MgCdZn2O4 in Pm, +4.5% shear strain between [100] and [010] by GW (G0W0@PBEsol) -> calculated bandgap energy 1.71 eV
C14 Fe2Sc, (10-10)-plane biaxial strain: -1% by LDA -> DOS near E_F (about ±0.4 eV) 0.903 states/eV per atom, spin polarization P close to the Fermi level 2.79 %, maximum site-projected spin moment 1.619 μ_B